Simulation summary

Ca3ZrO5 [P3] | DFT-r2SCAN | crystal density 3.91 g/cm3 | energy above the convex hull of competing phases 90 meV per atom | cohesive energy 6.25 eV per atom
GaSbSe3 [P21/c], ISPIN = 1 | r2SCAN+rVV10 | crystal density 5.19 g/cm3 | cohesive energy 3.17 eV per atom
Ti3CrCo4Si4 [Pm] | DFT-r2SCAN | crystal density 5.96 g/cm3 | energy above the convex hull of competing phases 6 meV per atom | cohesive energy 5.25 eV per atom | density of states at the Fermi energy 0.42 per eV per atom
PdHf2O6 [Pca21] | r2SCAN+rVV10 | crystal density 9.26 g/cm3 | energy above the convex hull of competing phases 34 meV per atom | cohesive energy 6.59 eV per atom
Ni3O4 [Cmmm] | r2SCAN+U | crystal density 5.75 g/cm3
MgSnSb2 [Pna21] | r2SCAN+rVV10 | crystal density 4.67 g/cm3 | energy above the convex hull of competing phases 29 meV per atom | cohesive energy 2.88 eV per atom
MgSi5 [P3] | DFT-r2SCAN | crystal density 2.22 g/cm3 | energy above the convex hull of competing phases 118 meV per atom | cohesive energy 4.11 eV per atom | density of states at the Fermi energy 0.09 per eV per atom
NiGaTe2 [C2/m] | r2SCAN+rVV10 | crystal density 6.48 g/cm3 | energy above the convex hull of competing phases 66 meV per atom | cohesive energy 3.51 eV per atom | density of states at the Fermi energy 0.45 per eV per atom
SrY2NiO5 [Pna21] | r2SCAN+U | crystal density 5.63 g/cm3 | energy above the convex hull of competing phases 34 meV per atom
alpha-Fe2O3 [R-3c] | r2SCAN+U | crystal density 5.23 g/cm3 | energy above the convex hull of competing phases -107 meV per atom; vs measured: density = 5.3 g/cm³ (haematite (α))
SnSiS3 [C2/m] | rev-vdW-DF2 | crystal density 3.37 g/cm3 | energy above the convex hull of competing phases 78 meV per atom
TaNb2Te5 [P63/mmc] | r2SCAN+rVV10 | crystal density 8.07 g/cm3 | energy above the convex hull of competing phases 44 meV per atom | cohesive energy 4.77 eV per atom | density of states at the Fermi energy 0.54 per eV per atom
Sc2FeCo [I4/mmm] | DFT-r2SCAN | crystal density 5.28 g/cm3 | energy above the convex hull of competing phases 156 meV per atom | cohesive energy 4.43 eV per atom | density of states at the Fermi energy 0.80 per eV per atom
CaMnIrO6 [P-31c] | DFT-r2SCAN | crystal density 5.79 g/cm3 | energy above the convex hull of competing phases -4 meV per atom | cohesive energy 5.07 eV per atom
KAlBi [P21/c] | DFT-r2SCAN | crystal density 4.34 g/cm3 | energy above the convex hull of competing phases 93 meV per atom | cohesive energy 2.51 eV per atom
LiCu3Mn5O12 [I212121] | r2SCAN+U | crystal density 5.23 g/cm3